GGA-PBEsol predicts that a 2D sheet of NiO (nickel oxide) has a work function of 4.98 eV.

GGA-PBE gives a sheet of NbMoSe2Te2 (remark: doubtful) a work function of 4.96 eV.

GGA-PBE predicts that a sheet of Zr2WVSe8 has a work function of 5.01 eV.

GGA-PBEsol gives a 2D sheet of TaMoSe₄ (at the lattice parameters of TaMoS₄) a work function of 5.42 eV.

BLYP gives a sheet of NbPbPCl (remark: doubtful) a work function of 3.43 eV.

GGA-PBE gives a 2D sheet of Ti₂SSe₃ a work function of 5.41 eV.

r²SCAN predicts that a 2D sheet of NiBi₂Te₄ has a work function of 4.42 eV.

r²SCAN gives a 2D sheet of MoTe₂ (molybdenum ditelluride) (uniaxial ΔL/L0 = +1.5% along the in-plane direction orthogonal to a shortest lattice vector) a work function of 4.62 eV.

PBEsol+SOC gives a sheet of YCl (+1.2% biaxial strain in its plane) a work function of 4.67 eV.

GGA-PBEsol predicts that a 2D sheet of ZrHfSe₃Te has a work function of 5.04 eV.

GGA-PBEsol gives a sheet of Hf3ZrSe4Te4 (-3% biaxial strain in its plane) (remark: doubtful) a work function of 4.94 eV.

GGA-PBE gives a 2D sheet of TiSe₂ (titanium diselenide) (at the lattice parameters of TiS₂) a work function of 5.22 eV.

GGA-PBE gives a sheet of VMoSe2Te2 (on the lattice of WMoSe2Te2) (remark: doubtful) a work function of 5.07 eV.

GGA-PBE predicts that a sheet of Nb2S3Se (remark: doubtful) has a work function of 5.85 eV.

r²SCAN predicts that a 2D sheet of PdNb₂S₃Se₃ (both in-plane lattice constants changed by +1.2%) (remark: doubtful) has a work function of 5.52 eV.

WC predicts that a sheet of C (+1.6% biaxial strain in its plane) (remark: doubtful) has a work function of 4.42 eV.

GGA-PBE gives a 2D sheet of CdSiSeTe₂ (uniaxial ΔL/L0 = +0.5% along the in-plane direction orthogonal to a shortest lattice vector) (remark: doubtful) a work function of 4.67 eV.

GGA-PBEsol gives a 2D sheet of RuNbTe₄ a work function of 4.25 eV.

MS2 predicts that a 2D sheet of WReS₄ (both in-plane lattice constants changed by +2%) has a work function of 4.40 eV.

GGA-PBEsol gives a sheet of Cu2Ga2SSe3 (remark: doubtful) a work function of 5.41 eV.

GGA-PBEsol predicts that a 2D sheet of Zr₂S₃Se (at the lattice parameters of Mo₂S₃Se) (remark: doubtful) has a work function of 5.41 eV.

revPBE gives a 2D sheet of ZrTe₂ (zirconium ditelluride) (both in-plane lattice constants changed by +1.5%) (remark: doubtful) a work function of 4.80 eV.

rSCAN gives a 2D sheet of TaWSe₄ (uniaxial ΔL/L0 = +2% along the in-plane direction orthogonal to a shortest lattice vector) a work function of 5.53 eV.

GGA-PBE gives a 2D sheet of SbVSe₄ (uniaxial ΔL/L0 = -0.8% along the in-plane direction orthogonal to a shortest lattice vector) a work function of 5.31 eV.

LDA predicts that a 2D sheet of TiWS₂Se₂ (remark: doubtful) has a work function of 6.06 eV.

r²SCAN gives a 2D sheet of W₂MoReSeS₇ (remark: doubtful) a work function of 4.13 eV.

HSE predicts that a 2D sheet of VSe₂ (vanadium diselenide) (remark: doubtful: this k-mesh is coarse for a metal) has a work function of 5.20 eV.

LDA predicts that a 2D sheet of Hf₂Ti₂S₄TeSe₃ (-1.5% uniaxial strain along the shortest lattice vector) (remark: doubtful) has a work function of 5.59 eV.

GGA-PBEsol gives a sheet of FeTaSe4 a work function of 4.79 eV.

HSEsol predicts that a 2D sheet of PbGeS₂Se₂ (remark: doubtful: this k-mesh is coarse for a metal) has a work function of 6.09 eV.

r²SCAN predicts that a 2D sheet of FeCoO₄ has a work function of 7.57 eV.

GGA-PBE gives a 2D sheet of WSe₂ (tungsten diselenide) a work function of 4.98 eV.